Relaxed structures from a DFT study of one Pb atom on free-standing monolayer 1H-WSe2 with two neighbouring empty Se columns

They can include metastable forms and reference structures, such as a clean host or a free molecule. Learned potentials proposed many of the starting structures, and made any amorphous part.

A slab (PbSe50W27), relaxed in r2SCAN+rVV10:
78
Lattice="14.8463 8.5715 0 -14.8463 8.5715 0 0 0 17" pbc="T T F"
Se -2.417 4.223 6.442
Se 4.083 4.209 6.436
Se -5.747 4.274 6.441
Se -7.468 7.142 6.44
Se -4.117 7.134 6.428
Se -0.812 7.128 6.428
Se 2.482 7.099 6.428
Se 5.806 7.133 6.426
Se 9.191 7.175 6.43
Se -9.154 9.976 6.442
Se -5.777 10 6.422
Se -2.443 10.017 6.413
Se 0.856 10 6.421
Se 4.141 10.009 6.431
Se 7.493 10.003 6.433
Se 10.937 10.014 6.45
Se -7.408 12.855 6.417
Se -4.056 12.886 6.412
Se 2.421 12.949 6.444
Se 5.757 12.868 6.448
Se -0.719 12.952 6.418
Se -2.19 15.82 6.432
Se 0.766 4.144 6.463
Se -10.891 7.167 6.479
Se -12.692 9.814 6.501
W -2.19 2.375 8.107
W -7.421 5.233 8.1
W -4.094 5.225 8.096
W -0.812 5.223 8.111
W 2.451 5.181 8.094
W 5.771 5.212 8.079
W -9.142 8.085 8.11
W -5.782 8.09 8.086
W -2.46 8.104 8.085
W 0.84 8.085 8.085
W 4.139 8.083 8.083
W 7.491 8.089 8.082
W 10.903 8.101 8.085
W -10.83 10.883 8.103
W -7.444 10.946 8.077
W 5.807 10.946 8.094
W 9.167 10.938 8.09
W -4.098 10.97 8.071
W -0.782 10.979 8.074
W 2.478 10.978 8.091
W -5.72 13.82 8.069
W 4.08 13.83 8.115
W -2.382 13.865 8.062
W 0.826 14.033 8.098
W -0.445 16.448 8.097
W 0.508 2.289 8.156
W -12.641 7.93 8.163
Se 4.105 4.236 9.739
Se -4.116 7.145 9.749
Se 2.486 7.112 9.745
Se 5.809 7.129 9.733
Se 9.183 7.157 9.727
Se -9.123 9.999 9.743
Se -5.77 10.012 9.732
Se -2.447 10.028 9.736
Se 0.844 10.002 9.743
Se 4.138 10.001 9.746
Se 7.492 9.989 9.745
Se 10.925 10.002 9.732
Se -7.398 12.86 9.729
Se -4.06 12.886 9.725
Se -0.742 12.933 9.732
Se -2.427 4.244 9.771
Se 0.788 4.215 9.779
Se -5.748 4.268 9.751
Se -10.844 7.142 9.793
Se -7.448 7.145 9.756
Se -0.814 7.154 9.758
Se -12.547 9.878 9.793
Se 2.411 12.929 9.762
Se 5.768 12.854 9.758
Se -2.229 15.745 9.764
Pb -0.62 1.052 10.588

A slab (PbSe50W27), relaxed in r2SCAN+rVV10:
78
Lattice="14.8463 8.5715 0 -14.8463 8.5715 0 0 0 17" pbc="T T F"
Se 12.571 7.349 6.436
Se -13.837 9.073 6.442
Se 0.773 4.108 6.478
Se -2.442 4.235 6.484
Se 4.087 4.211 6.51
Se -5.765 4.321 6.479
Se 7.453 4.302 6.477
Se -10.859 7.138 6.485
Se -0.817 7.122 6.49
Se 2.47 7.068 6.506
Se 5.798 7.134 6.476
Se -7.468 7.18 6.498
Se -4.115 7.165 6.475
Se 9.156 7.2 6.47
Se -9.172 10.006 6.514
Se -5.756 10.039 6.473
Se 0.848 10.005 6.495
Se 4.144 9.978 6.484
Se 7.466 10.015 6.474
Se -2.423 10.055 6.473
Se 10.834 10.071 6.471
Se -4.016 12.946 6.475
Se 2.513 12.869 6.481
Se 5.789 12.855 6.489
Se -0.662 13.02 6.509
W 5.779 5.228 8.136
W -7.42 5.254 8.149
W -4.111 5.254 8.145
W 9.136 5.284 8.118
W -5.772 8.128 8.136
W -2.462 8.127 8.137
W 0.829 8.079 8.149
W 4.141 8.065 8.144
W 7.47 8.107 8.131
W 10.833 8.187 8.125
W 13.963 8.669 8.082
W 5.803 10.94 8.147
W -7.426 10.961 8.134
W -4.077 11.013 8.124
W -0.778 11.016 8.144
W 9.114 10.987 8.141
W -2.352 13.973 8.116
W 0.403 2.325 8.176
W -2.349 2.355 8.166
W 4.098 2.383 8.24
W 2.448 5.13 8.167
W -0.829 5.192 8.156
W -12.624 7.609 8.162
W -9.152 8.116 8.162
W 2.51 10.937 8.16
W 4.143 13.793 8.174
W 1.06 13.911 8.198
Se -12.582 9.877 9.621
Se -5.76 4.316 9.807
Se -2.458 4.253 9.831
Se 4.136 4.274 9.846
Se -10.793 7.122 9.848
Se -0.83 7.137 9.802
Se 2.472 7.088 9.798
Se 5.814 7.134 9.796
Se -7.445 7.178 9.796
Se -4.116 7.174 9.8
Se 9.159 7.186 9.778
Se 12.548 7.335 9.792
Se -9.082 10.013 9.836
Se -5.745 10.048 9.786
Se 0.833 9.999 9.806
Se 4.156 9.965 9.814
Se 7.472 10.002 9.804
Se -2.441 10.055 9.793
Se 10.814 10.055 9.819
Se 5.811 12.841 9.824
Se -7.376 12.88 9.781
Se -4.023 12.951 9.763
Se -0.72 12.991 9.792
Se 0.751 4.176 9.864
Se 2.534 12.834 9.872
Pb 0.575 16.105 10.564

A slab (PbSe50W27), relaxed in r2SCAN+rVV10:
78
Lattice="14.8463 8.5715 0 -14.8463 8.5715 0 0 0 17" pbc="T T F"
Se -5.751 4.341 6.537
Se 4.174 4.327 6.506
Se 7.502 4.334 6.516
Se -2.407 4.354 6.51
Se -4.104 7.186 6.526
Se 5.852 7.202 6.518
Se 9.203 7.214 6.502
Se -9.047 10.025 6.508
Se -5.715 10.031 6.506
Se -2.391 10.008 6.514
Se 0.898 9.982 6.536
Se 4.169 10.018 6.533
Se 7.499 10.071 6.518
Se 10.925 10.076 6.533
Se -4.016 12.889 6.491
Se -0.693 12.894 6.486
Se 2.484 12.922 6.537
Se -2.259 15.766 6.452
Se 0.832 0.569 6.572
Se 0.834 4.043 6.646
Se -0.763 7.12 6.551
Se 2.513 7.066 6.587
Se -7.497 7.21 6.584
Se -10.967 7.286 6.608
Se 5.746 12.931 6.562
W 10.906 8.14 8.149
W -5.66 13.862 8.149
W -2.299 2.575 8.218
W -0.781 5.229 8.237
W -7.422 5.274 8.206
W -4.107 5.301 8.201
W 5.845 5.301 8.178
W -5.755 8.148 8.19
W -2.429 8.11 8.195
W 0.868 8.087 8.213
W 4.185 8.108 8.199
W -9.181 8.209 8.236
W 7.529 8.157 8.166
W -7.357 10.977 8.171
W -4.045 10.983 8.161
W -0.742 10.969 8.183
W 2.521 10.967 8.203
W 5.813 10.988 8.196
W 9.164 11.001 8.184
W -2.331 13.834 8.15
W 0.859 13.894 8.199
W 4.071 13.893 8.235
W -0.476 16.249 8.154
W 0.102 2.288 8.312
W 4.393 2.559 8.253
W 2.559 5.129 8.251
W -12.773 7.712 8.305
Se 7.535 4.349 9.817
Se -7.456 7.201 9.84
Se 5.887 7.207 9.84
Se 9.215 7.205 9.8
Se -2.409 10.032 9.842
Se 7.512 10.048 9.842
Se 10.908 10.038 9.83
Se -5.696 10.054 9.838
Se -4.017 12.9 9.809
Se -2.296 15.747 9.826
Se 0.813 4.117 9.941
Se -5.747 4.323 9.855
Se -2.448 4.355 9.924
Se 4.262 4.419 9.944
Se 2.524 7.112 9.858
Se -4.109 7.197 9.863
Se -0.782 7.157 9.879
Se 0.881 10.001 9.863
Se 4.178 10.016 9.866
Se -8.932 10.053 9.932
Se -0.73 12.904 9.867
Se 2.459 12.903 9.885
Se 5.769 12.904 9.861
Se -10.901 7.239 9.962
Se 0.47 0.412 10.068
Pb 2.903 1.75 10.548

A slab (PbSe50W27), relaxed in r2SCAN+rVV10:
78
Lattice="14.8463 8.5715 0 -14.8463 8.5715 0 0 0 17" pbc="T T F"
Se -2.414 4.263 6.537
Se 4.157 4.298 6.508
Se 7.503 4.332 6.516
Se -5.754 4.361 6.537
Se -4.087 7.175 6.533
Se 5.828 7.18 6.506
Se 9.154 7.223 6.492
Se 12.522 7.306 6.452
Se -9.013 10.026 6.505
Se -5.684 10.041 6.518
Se -2.375 10.032 6.518
Se 0.883 9.994 6.537
Se 4.17 9.998 6.526
Se 7.47 10.071 6.515
Se 10.818 10.099 6.487
Se -3.999 12.937 6.502
Se 2.565 12.884 6.51
Se -0.659 12.997 6.534
Se 0.825 4.005 6.608
Se 2.494 7.047 6.584
Se -0.776 7.083 6.562
Se -7.472 7.217 6.587
Se -10.93 7.275 6.646
Se -13.939 9.01 6.573
Se 5.783 12.925 6.551
W 9.174 5.312 8.149
W -2.346 13.948 8.149
W -2.386 2.371 8.2
W 2.517 5.089 8.237
W -0.781 5.153 8.235
W -7.411 5.282 8.213
W -4.09 5.274 8.204
W 5.827 5.285 8.171
W -5.733 8.144 8.199
W -2.425 8.114 8.196
W 0.855 8.08 8.206
W 4.177 8.087 8.19
W 7.487 8.151 8.162
W 10.815 8.21 8.151
W 13.832 8.609 8.155
W 2.536 10.938 8.201
W -7.334 10.985 8.178
W -4.019 11.015 8.165
W -0.738 11.009 8.184
W 5.808 10.987 8.195
W 9.126 11.018 8.184
W 1.08 13.866 8.219
W 4.136 13.855 8.237
W 0.291 2.228 8.306
W -12.816 7.519 8.313
W -9.126 8.226 8.251
W -10.435 11.098 8.252
Se 7.533 4.353 9.817
Se 2.508 7.087 9.84
Se 5.858 7.185 9.838
Se 9.162 7.216 9.809
Se 12.488 7.283 9.827
Se 7.481 10.043 9.842
Se -5.662 10.068 9.839
Se -2.39 10.055 9.842
Se -4 12.951 9.8
Se -0.701 13.001 9.831
Se -5.747 4.337 9.863
Se -2.444 4.252 9.885
Se 4.239 4.382 9.932
Se -0.788 7.118 9.861
Se -10.875 7.22 9.942
Se -7.427 7.204 9.858
Se -4.085 7.184 9.865
Se 0.869 10.006 9.856
Se 4.177 9.988 9.863
Se -8.889 10.056 9.943
Se 10.808 10.062 9.868
Se 2.547 12.847 9.924
Se 5.805 12.89 9.879
Se 0.818 4.085 9.963
Se -14.257 8.776 10.069
Pb -11.879 10.212 10.548

A slab (PbSe50W27), relaxed in r2SCAN+rVV10:
78
Lattice="14.8463 8.5715 0 -14.8463 8.5715 0 0 0 17" pbc="T T F"
Se 0.522 0.421 6.71
Se 5.827 7.426 6.746
Se -5.572 9.909 6.746
Se -5.705 4.294 6.834
Se -2.379 4.288 6.781
Se 4.131 4.553 6.812
Se -7.332 7.112 6.81
Se -4.021 7.106 6.827
Se -0.737 7.102 6.842
Se 2.508 7.255 6.816
Se -8.91 9.89 6.828
Se -2.384 9.98 6.831
Se 0.863 10.041 6.832
Se 10.902 10.008 6.849
Se 4.137 10.147 6.829
Se 7.501 10.118 6.835
Se -4.128 12.845 6.845
Se -0.808 12.881 6.798
Se 2.396 12.974 6.808
Se -2.397 15.687 6.794
Se 0.884 4.033 6.895
Se 7.326 4.248 6.916
Se 9.122 7.172 6.856
Se -10.937 7.306 6.87
Se 5.735 12.974 6.865
W 0.07 2.155 8.5
W -2.307 2.518 8.5
W 5.393 3.176 8.498
W -4.048 5.229 8.5
W -0.756 5.168 8.5
W 9.067 5.244 8.499
W -7.362 5.259 8.499
W 2.444 5.378 8.499
W 5.747 5.697 8.499
W -12.95 7.715 8.5
W -8.989 7.974 8.499
W -5.657 8.066 8.499
W -2.387 8.067 8.499
W 0.875 8.143 8.5
W 10.833 8.089 8.5
W 7.479 8.219 8.499
W 4.166 8.253 8.499
Pb -11.654 10.164 8.499
W -7.105 10.722 8.499
W -4.043 10.913 8.499
W -0.777 10.97 8.5
W 9.181 10.986 8.5
W 2.473 11.052 8.5
W 5.803 11.053 8.5
W -2.442 13.785 8.499
W 0.746 13.859 8.5
W 3.994 13.929 8.5
W -0.632 16.182 8.5
Se 0.884 4.033 10.104
Se 7.326 4.248 10.081
Se 9.122 7.172 10.142
Se -10.937 7.306 10.129
Se 5.736 12.974 10.134
Se -5.705 4.294 10.165
Se -2.379 4.288 10.219
Se 4.131 4.552 10.185
Se -7.332 7.112 10.188
Se -4.021 7.107 10.172
Se -0.737 7.102 10.157
Se 2.508 7.255 10.183
Se -8.911 9.891 10.169
Se -2.384 9.98 10.168
Se 0.863 10.041 10.167
Se 10.902 10.008 10.151
Se 4.137 10.147 10.17
Se 7.501 10.118 10.164
Se -4.128 12.845 10.153
Se -0.808 12.881 10.201
Se 2.396 12.974 10.191
Se -2.397 15.687 10.205
Se 0.522 0.42 10.29
Se 5.827 7.425 10.252
Se -5.572 9.91 10.252

A slab (PbSe50W27), relaxed in r2SCAN+rVV10:
78
Lattice="14.8463 8.5715 0 -14.8463 8.5715 0 0 0 17" pbc="T T F"
Pb 0.582 16.102 6.436
Se 0.756 4.177 7.136
Se 2.54 12.835 7.128
Se -5.754 4.318 7.193
Se -2.452 4.254 7.169
Se 4.141 4.275 7.154
Se -10.787 7.122 7.151
Se -0.824 7.138 7.198
Se 2.478 7.089 7.202
Se 5.819 7.136 7.204
Se -7.439 7.179 7.203
Se -4.11 7.176 7.2
Se 9.164 7.188 7.222
Se 12.554 7.338 7.208
Se -9.077 10.014 7.163
Se -5.739 10.049 7.213
Se 0.839 10.001 7.195
Se 4.161 9.966 7.187
Se 7.478 10.003 7.197
Se -2.435 10.057 7.206
Se 10.819 10.057 7.182
Se 5.817 12.842 7.177
Se -7.371 12.882 7.218
Se -4.017 12.953 7.237
Se -0.715 12.993 7.208
Se -12.577 9.877 7.377
W 0.409 2.327 8.824
W -2.344 2.357 8.835
W 4.102 2.383 8.759
W 2.453 5.131 8.832
W -0.823 5.194 8.844
W -12.619 7.609 8.838
W -9.146 8.117 8.838
W 2.516 10.938 8.841
W 4.149 13.793 8.827
W 1.066 13.912 8.803
W 5.785 5.229 8.863
W -7.414 5.255 8.851
W -4.105 5.256 8.855
W 9.141 5.285 8.882
W -5.766 8.129 8.864
W -2.457 8.129 8.863
W 0.834 8.08 8.851
W 4.146 8.066 8.856
W 7.475 8.108 8.869
W 10.839 8.189 8.876
W 13.97 8.671 8.918
W 5.809 10.94 8.853
W -7.421 10.962 8.865
W -4.072 11.015 8.875
W -0.772 11.018 8.856
W 9.119 10.988 8.859
W -2.347 13.975 8.884
Se 0.779 4.11 10.522
Se -2.436 4.237 10.516
Se 4.091 4.211 10.488
Se -5.759 4.322 10.521
Se -10.853 7.14 10.515
Se -0.812 7.124 10.51
Se 2.475 7.069 10.494
Se 5.804 7.134 10.524
Se -7.462 7.181 10.502
Se -4.109 7.167 10.524
Se 9.162 7.201 10.53
Se -9.167 10.007 10.484
Se -5.75 10.041 10.526
Se 0.853 10.007 10.505
Se 4.15 9.979 10.516
Se 7.471 10.016 10.527
Se -2.417 10.057 10.527
Se 10.839 10.073 10.53
Se -7.388 12.874 10.523
Se -4.011 12.948 10.525
Se 2.52 12.87 10.52
Se 5.795 12.856 10.511
Se -0.657 13.021 10.491
Se 12.578 7.351 10.564
Se -13.831 9.074 10.557

A slab (PbSe50W27), relaxed in r2SCAN+rVV10:
78
Lattice="14.8463 8.5715 0 -14.8463 8.5715 0 0 0 17" pbc="T T F"
Se 0.789 4.492 6.728
Se -4.301 12.771 6.744
Se 2.675 12.805 6.7
Se -5.696 4.306 6.839
Se 7.323 4.267 6.842
Se -2.392 4.415 6.78
Se -10.88 7.127 6.823
Se 5.795 7.139 6.837
Se 9.095 7.14 6.842
Se -7.494 7.156 6.841
Se -4.138 7.21 6.839
Se 2.495 7.237 6.834
Se -0.826 7.308 6.829
Se -9.236 9.991 6.847
Se -5.873 9.986 6.839
Se 4.223 10.001 6.828
Se 7.546 10.013 6.846
Se -2.474 10.106 6.842
Se 0.856 10.103 6.84
Se 5.871 12.856 6.83
Se -2.528 15.594 6.807
Se 2.143 1.321 6.92
Se 4.021 4.263 6.852
Se 10.99 10.061 6.889
Se -0.709 13.07 6.885
Pb -0.506 0.518 8.496
W 3.941 2.341 8.501
W -2.151 2.695 8.5
W 0.613 2.84 8.499
W -7.368 5.247 8.501
W 5.695 5.232 8.501
W -4.069 5.301 8.5
W 2.418 5.34 8.5
W -0.809 5.415 8.5
W -12.612 7.683 8.499
W -9.198 8.083 8.5
W -5.833 8.102 8.501
W 4.176 8.125 8.501
W 7.466 8.095 8.501
W 10.755 8.102 8.5
W -2.492 8.206 8.5
W 0.846 8.209 8.5
W -7.541 10.928 8.501
W -4.21 10.959 8.501
W 2.579 10.959 8.5
W 5.867 10.956 8.501
W 9.213 10.986 8.5
W -0.798 11.056 8.5
W -2.794 13.636 8.5
W 1.292 13.669 8.5
W -5.835 13.769 8.501
W 4.197 13.793 8.5
W -0.69 15.109 8.499
Se 2.142 1.321 10.079
Se 4.02 4.262 10.15
Se 10.99 10.061 10.111
Se -0.709 13.07 10.115
Se -5.696 4.306 10.162
Se 7.323 4.267 10.16
Se -2.392 4.415 10.22
Se -10.881 7.127 10.177
Se 5.795 7.139 10.165
Se 9.096 7.141 10.16
Se -7.494 7.156 10.16
Se -4.138 7.21 10.162
Se 2.494 7.237 10.168
Se -0.826 7.307 10.172
Se -9.236 9.991 10.154
Se -5.873 9.986 10.162
Se 4.223 10.001 10.174
Se 7.547 10.013 10.155
Se -2.474 10.106 10.159
Se 0.856 10.103 10.161
Se 5.87 12.857 10.171
Se -2.527 15.595 10.192
Se 0.788 4.49 10.271
Se -4.3 12.772 10.257
Se 2.675 12.806 10.3
